DFT results

Formula & Space group & Case & Method & Remark & Result \\
\hline
Cd2ZnTe3 & I-4m2 & copper at the zinc position (Cu_Zn), site fraction 1/5 & PBEsol+D3 & doubtful & net spin moment of the cell 0.000 μB; largest spin moment on one atom 0.000 μB \\
CuGaO2 & - & fluorine at the oxygen position (F_O) (site 3 of 4) in a sheet, x_F = 25% & PW91 & - & density of states within about 0.4 eV of the Fermi level 0.272 states/eV per atom \\